Calculated properties

When a Si dangling bond (backed by two O and one Si) near the interface of SiO2 on Si(110) (1.4 Å into the amorphous SiO2 from interface 1, total charge 0, reaction: Si• + NH3 → Si-NH2 + H) is calculated with RPBE (remark: one path at one site in one model; the released atom ends up bonded, not free; an end point may not be fully relaxed; more than one step, with one saddle converged; not checked against measurements), the energy of the transition state relative to the neutral dangling bond alone and NH3 in the gas is 1.22 eV.